{"formula": "hydroxylated m-HfO2(-111) with 2.3 terminal and 2.3 bridging OH groups per nm²", "case": "band of the O-H stretch of OH bonded to Hf (one mode per cell) at the reacting site before the step O-H* + MoF6 → O-MoF5* + HF, lateral cell size 1.3 nm²", "xc": "rev-vdW-DF2", "remark": "not checked against measurements; other bonds also changed, which the equation doesn't show", "infrared band strength per cell for out-of-plane polarisation [km/mol]": 12}